Computed values

formula  symmetry  method  mean Pb–neighbor distance (8 nearest neighbors) [Å]
Ba2PbV6O18  C222  HSE06  2.715
orthorhombic Co6 Pb2 Sn1 Zn3  No. 71  r2SCAN  2.636